First-principles data

Task: estimate the r2SCAN+rVV10 result for AgLaBaS3 (space group C2/m).
Answer: mean electron mass 0.50 electron masses

Q: What does r2SCAN give for IrLa3Ca (space group C2)?
A: The net spin moment (with spin-orbit coupling) is 0.37 μB per formula unit.

Q: What does r2SCAN+rVV10 give for ZrCu2RbCsSe4 (space group P2)?
A: The energy above hull is 21 meV/atom, the cohesive energy is 4.11 eV/atom and the density is 5.10 g/cm³.

Q: What does r2SCAN give for Rh7La3Sb4 (space group C2/m)?
A: The permittivity at 633 nm (ε1) is 0.70 and the permittivity at 633 nm (ε2) is 19.